N dangling bond with three Ga back bonds close to the interface of Si₃N₄ on (11̄00) GaN, z = 0.8 Å into GaN, with z = 0 at interface 1; HSE06 (remark: one site in one model; this method missed its lab check); one third of the trace of the 14N hyperfine tensor A, atom with the most spin, charge state +1 17.0 MHz
Al vacancy near the pseudomorphic Al₀.₂₅Ga₀.₇₅N/GaN(0001) interface, 1.0 Å deep in Al₀.₂₅Ga₀.₇₅N, from interface 2 (N-polar (0001̄) GaN against Al₀.₂₅Ga₀.₇₅N), 4-fold N coordinated; HSE06 (remark: one site in one model; this method missed its lab check); one third of the trace of the 14N hyperfine tensor A, atom with the most spin, charge state -2 37.9 MHz
V_O–N complex (2 N in place of 2 O next to the vacancy) near the a-SiO₂/a-InGaZnO₄ interface in model 2, 0.5 Å into the a-InGaZnO₄ from interface 2; HSE06 (remark: one site in one model; involves a charge at which two N have bonded as N2 or its anion; the defect moves or rebonds away from this site; this method missed its lab check); one third of the trace of the 14N hyperfine tensor A, atom with the most spin, charge state +3 25.7 MHz
O vacancy with 2 N in place of 2 O beside it near the interface of amorphous Al2O3 on β-Ga2O3(-201), 1.1 Å into the a-Al₂O₃ from interface 1; HSE06 (remark: one site in one model; involves a charge at which two N have bonded as N2 or its anion; the defect moves or rebonds away from this site; this method missed its lab check); one third of the trace of the 14N hyperfine tensor A, atom with the most spin, charge state +3 33.1 MHz